formula	space group	case	theory	result
P2S3	Pmn21	sheet, 1 layer	rVV10	electron band mass 1.08 m0
Heusler TaNi$_{2}$Al(110) surface	-	6.3 Å thick	HSE06	D(E) averaged from about 0.2 eV below to about 0.2 eV above E$_{F}$ 0.549 states/eV per atom
Bi2Sb4SeTe8	C2/m	sheet, 2 layers	HSEsol	conduction band minimum below the vacuum level 4.42 eV
GeSi$_{6}$C$_{6}$Sn	Cm, #8	neutral interstitial tin (Sn$_\text{i}$), 28-atom supercell	PBEsol	D(E) averaged from about 0.4 eV below to about 0.4 eV above E$_{F}$ 0.164 states/eV per atom